DFT results

HISS run on In2Ca4O (001) (I41/amd), 6.8 Å film (remark: doubtful) finished: density of states within about 0.2 eV of the Fermi level = 0.534 states/eV per atom
DFT (r2SCAN) run on NaCuBrI (P3m1), (11-20) surface, 10.8 Å film finished: electron affinity = 2.27 eV
DFT (r2SCAN) run on InB3P2As2 (Amm2) finished: lattice constant a = 3.512 Å, lattice constant b = 7.168 Å, lattice constant c = 10.29 Å
rVV10 run on Mn2CoO6 (P-31m) finished: net magnetic moment = 0.56 μB/atom